[DFT-PBEsol] Fe9Co2Ni in P4/mmm: shear modulus (Hill average) = 99.76 GPa, Young's modulus (Hill average) = 258.4 GPa, elastic constant C11 = 356.9 GPa, elastic constant C12 = 92.26 GPa, elastic constant C13 = 173.5 GPa, elastic constant C33 = 302.9 GPa
[PET-OMAD-S (machine-learned potential)] CdCu2Sr2Ge3 in Amm2, orthorhombic: shear modulus (Hill average) = 24.80 GPa, Young's modulus (Hill average) = 65.08 GPa, Poisson's ratio (Hill average) = 0.312, longitudinal speed of sound in a polycrystal = 3.828 km/s, transverse speed of sound in a polycrystal = 2.000 km/s, elastic Debye temperature = 240.8 K